RbLaSe<sub>2</sub> (R-3m), on the lattice of RbLaS2; PBEsol+D3; K<sub>0</sub>: 53 GPa
HfNbMnFe (F-43m); PET-OMat-S (machine-learned potential); K<sub>0</sub>: 189 GPa
BaMnAl<sub>6</sub> (P4/mmm); MACE-MPA-0 (machine-learned potential); K<sub>0</sub>: 65 GPa
Ti<sub>3</sub>Nb<sub>3</sub>Ir<sub>2</sub> (Pmm2); HSE06; K<sub>0</sub>: 215 GPa
MgCd3Zn2Te6 (P3m1); PBEsol; K<sub>0</sub>: 42 GPa
MoCo<sub>5</sub> (Cmmm); r2SCAN; K<sub>0</sub>: 208 GPa
TlCaSbCl<sub>6</sub> (P312); PET-OMat-S (machine-learned potential); K<sub>0</sub>: 14 GPa
La2ZnPtO6 (C2/m); MACE-MPA-0 (machine-learned potential); K<sub>0</sub>: 139 GPa
ordered Cd<sub>0.375</sub>Hg<sub>0.625</sub>Se<sub>0.5</sub>Te<sub>0.5</sub> (R3m); PET-OMat-S (machine-learned potential); K<sub>0</sub>: 37 GPa
Al<sub>7</sub>PSb<sub>6</sub> (I-4m2); PET-OMat-S (machine-learned potential); K<sub>0</sub>: 52 GPa
Ti<sub>3</sub>Ir (Immm); SevenNet-0 (machine-learned potential); K<sub>0</sub>: 171 GPa
HfAu<sub>4</sub>Cd (C2/m); r2SCAN; K<sub>0</sub>: 133 GPa
Fe<sub>5</sub>CoRh<sub>2</sub> (P4/mmm); MACE-MPA-0 (machine-learned potential); K<sub>0</sub>: 204 GPa
MoNi<sub>2</sub>Ga (P4/mmm); MACE-MPA-0 (machine-learned potential); K<sub>0</sub>: 210 GPa
ordered Fe<sub>5</sub>Sn<sub>0.5</sub>Ge<sub>0.5</sub> (C2/m); SevenNet-l3i5 (machine-learned potential); K<sub>0</sub>: 128 GPa
Ni<sub>7</sub>Ga<sub>3</sub> (C2/m); PBEsol; K<sub>0</sub>: 200 GPa